Computed values

At the rSCAN level, ordered Cd0.25Zn0.75Te in Pm (remark: doubtful: it includes the strain energy of another functional's geometry) shows a heat of formation of -0.5 eV/atom.
At the PBE+D3(BJ) level, LiSbBr4 in R-3m shows a heat of formation of -0.8 eV/atom.
At the PW91 level, TiZrHfO6 in P3m1 shows a heat of formation of -3.3 eV/atom.
At the MACE-MPA-0 (machine-learned potential) level, GaMg14Sb in P-6m2 shows a heat of formation of 0.0 eV/atom.
At the SevenNet-l3i5 (machine-learned potential) level, GeZnO2 in Pmc21 (remark: doubtful: it relaxed to a cell whose proportions differ from the given one's by over 8%) shows a heat of formation of -1.3 eV/atom.
According to BLYP, SnC in P63mc (remark: doubtful: it includes the strain energy of another functional's geometry) has a heat of formation of 0.8 eV/atom.
At the rVV10 level, GePS3 in Pc shows a heat of formation of -0.4 eV/atom.
According to DFT (PBEsol), HfMn in Pm-3m has a heat of formation of -0.1 eV/atom.
At the PBE+D3(BJ) level, SnGe3 in P3m1 shows a heat of formation of 0.1 eV/atom.
According to PBE+D3(BJ), AlGa2N3 in Cm (remark: doubtful: it includes the strain energy of another functional's geometry) has a heat of formation of -0.9 eV/atom.
At the DFT (r2SCAN) level, Hf2YKO6 in P4/mmm (remark: doubtful: it includes the strain energy of another functional's geometry) shows a heat of formation of -3.5 eV/atom.
At the DFT (LDA) level, In5GaAs6 in P3m1 shows a heat of formation of -0.2 eV/atom.